compound & symmetry & case & functional & remark & result \\
\hline
the gas-phase dissociative electron attachment e⁻ + InMe(PH3) → In(PH3) + CH3⁻ & - & - & r2SCAN-D4//ωB97X-D3(BJ) & not checked against measurements & thermochemical threshold at 0 K 2.12 eV \\
amorphous Ta$_{2}$O$_{5}$ with 4.7×10¹⁴ OH/cm² & - & MoO2Cl2 adsorbed on a full inhibitor layer of butylphosphonic acid (bound by BuPO3H2 + OH* → PC4H10O3* + H2O; 4.7 per nm²), less one molecule per cell,, 1.27 nm² supercell & HSE06-D3(BJ)//r2SCAN+rVV10 & not checked against measurements; one patch of a glass that a learned potential made; the reference layer relaxed to a lower form; the slab has a lower form & adsorption energy of the intact molecule, negative when bound -1.30 eV \\
yttrium-doped ZrO$_{2}$, antipolar orthorhombic phase (Pbca), 6.25% of cation sites doped, 1.56% of oxygen sites vacant as compensation & - & epitaxial constraint: polar phase (001), biaxial strain -1%, orientation of lowest energy for this phase, 1 SQS, Zr$_{30}$Y$_{2}$O$_{63}$ & DFT-r2SCAN & not checked against measurements & total energy relative to the ferroelectric orthorhombic (Pca2_1) film -10.4 meV per formula unit \\
α-AlF3(01-12) at its fivefold site & - & reaction AlBr2* + F* + HBr(g) → AlBr3* + HF(g) at a top Al atom (originally bonded to 5 F), 1.92 nm² cell & HSE06-D3(BJ)//r2SCAN+rVV10 & not checked against measurements; a state may be metastable & ligand-uptake reaction energy 1.49 eV \\
reaction HCl* → Cl* + H* on hexagonal MoSi2(10-11) & - & - & non-spin-polarized r2SCAN+rVV10//rev-vdW-DF2 & the same calculation in rev-vdW-DF2 missed its lab check; these minima needn't be the lowest & forward energy barrier measured from the nearest reactant-side minimum along the reaction path 0.203 eV; E$_{TS}$ − E(local minimum just after the TS) 1.573 eV \\
bixbyite In$_{2}$O$_{3}$ & Ia$\bar{3}$ & nearest-neighbor Ge$_\text{In}$–F$_\text{i}$ pair, charge +1, spin 1/2, on the In site with 6 O at a mean 2.18 Å, about C1 symmetry, nucleus: O with 1 Ge at 1.89 Å and 2 In at 2.29 to 2.37 Å, with the most spin & r2SCAN on HSE06 geometries & a lower, rearranged state exists; in a test radical the isotropic part was over 25% off the all-electron value & ¹⁷O isotropic hyperfine coupling constant -95.1 MHz; anisotropic ¹⁷O hyperfine coupling constant b (A∥ = a + 2b) -115 MHz \\
Si-doped InGaZnO$_{4}$ (R3m, 6.25% of Ga sites, 7.7×10²⁰ cm⁻³) & - & host crystal with unmixed Ga and Zn layers at its undoped r2SCAN lattice constants, regularly spaced neutral dopants, without spin-orbit effects & DFT-r2SCAN & not checked against measurements & Fermi level position above the CBM (pristine host, same electron density, compensating jellium) 1.003 eV \\
CuAl2 & I4/mcm & C-C pair (interstitial C), θ phase structure, 96-site supercell, 3.16 Å apart, sharing 2 host neighbours, each C beside 5 Al & PBEsol on rescaled r2SCAN geometries & not checked against measurements & binding energy E$_{b}$ (positive values indicate an attractive interaction) -0.187 eV \\
otherwise H-covered 4H-SiC(11-20) & - & band of the umbrella of SiH3 bonded to C (mixed with the bend of SiH bonded to three C; one mode per cell) at the reacting site after the step SiH4(g) → SiH3* + H* (at two bonded surface atoms (bare Si and bare C)), 1.1 nm² cell & DFT-PBEsol & not checked against measurements; the product may have lower forms & surface-normal component of the infrared intensity per cell 22 km/mol \\
gas-phase reaction MgCl(SMe) → MgCl + SMe & - & - & a collision-limit estimate on CCSD(T)//PBE0-D3(BJ) & not checked against measurements & upper-bound log10 k(p→∞) at 200 °C, with k in s⁻¹ -16.7; upper-bound log10 k(p→∞) at 300 °C, with k in s⁻¹ -10.8; upper-bound log10 k(p→∞) at 400 °C, with k in s⁻¹ -6.6 \\
gaseous GeCl2(NH3) & - & name: amminedichlorogermanium & ωB97M-V without VV10//ωB97X-D3(BJ) & not checked against measurements & static isotropic electronic polarizability α$_{iso}$ 11.3 Å^3 \\
the reaction HCl* + O* → OH* + Cl* on Si-terminated PtSi(011) (axes b < a < c) & - & - & optB88-vdW//rev-vdW-DF2 & not checked against measurements; the surface itself rearranges & energy of reaction with all species adsorbed separately -2.26 eV \\
wurtzite AlN & - & H$_\text{i}$ center, total spin moment of 0 μB in the +1 charge state and 1 μB in the 0 charge state, with a metastable structure in the 0 charge state & DFT-HSE06 & one charge is never the lowest (negative U); such energies were too low in their lab check & vertical defect-to-conduction-band transition energy, initial charge 0 2.29 eV; E$_{em}$ for hole capture at q = 0 (vertical, if radiative) 3.31 eV \\
gas-phase reaction Al(Me-amd)(C2H5)2 → Al(Me-amd)(C2H5) + C2H5 & - & Me-amd: N,N'-dimethylacetamidinate & a collision-limit estimate on PBE0-D3(BJ) with Lindemann falloff & not checked against measurements & upper bound on the rate constant as log10(k/s⁻¹), 300 °C, 100 Pa N$_{2}$ -8.6 \\
4-atom Sn cluster on the bare TiN(100) surface & - & no reaction with the surface & r2SCAN+rVV10 & this method missed its lab check & energy of the heaped or upright form less the flat-lying form 0.83 eV \\
baddeleyite-type HfO$_{2}$ & - & Ru$_\text{i}$ center, charge state +1, total spin 1/2, approximate point group Ci (-1) & DFT-HSE06 & - & total spin population on the Hf atoms -0.01 electrons; total spin population on the O atoms 0.15 electrons; total spin population on the Ru atoms 0.86 electrons \\